Simulation summary

r²SCAN run on tetragonal ordered Ta3W0.5Mo0.5 in I4/mmm finished: first-neighbor distance r(Ta–Mo) = 2.79 Å, first-neighbor distance r(Ta–W) = 2.79 Å, shortest Ta–Ta distance = 2.86 Å
r²SCAN run on tetragonal RuIrGa2 in P4/mmm finished: first-neighbor distance r(Ir–Ga) = 2.60 Å, first-neighbor distance r(Ru–Ga) = 2.60 Å
r²SCAN run on Sc6SiSe2S3 in C2/m finished: first-neighbor distance r(Sc–S) = 2.60 Å, first-neighbor distance r(Sc–Si) = 2.62 Å, first-neighbor distance r(Sc–Se) = 2.74 Å
r²SCAN run on tetragonal Zr5Au4Al in P4/mmm finished: first-neighbor distance r(Zr–Al) = 2.98 Å, first-neighbor distance r(Zr–Au) = 2.98 Å